- 4H-SiC, N_C-P_C, 4H polytype, charge +1, spin 1/2, on the hexagonal site of C and the hexagonal site of C, about C1 symmetry, nucleus: P with 4 Si at 2.15 to 2.20 Å, part of the defect, 2.2 Å from the atom with the most spin: DFT-HSE06 (remark: sensitive to the k-mesh; the isotropic part lacks core polarization) weakest principal phosphorus-31 hyperfine coupling 107 MHz, median-magnitude eigenvalue of A(³¹P) 110 MHz, largest-magnitude principal value of the ³¹P hyperfine tensor 118 MHz
- InP, V_In-V_P, charge -1, spin 1/2, about C3v symmetry, nucleus: P with 4 In at 2.56 Å, 6.33 Å from the atom with the most spin, mean of 3 alike: DFT-HSE06 (remark: this charge is never the stable one; the isotropic part lacks core polarization) weakest principal phosphorus-31 hyperfine coupling 15.1 MHz, median-magnitude eigenvalue of A(³¹P) 15.2 MHz, largest-magnitude principal value of the ³¹P hyperfine tensor 21.9 MHz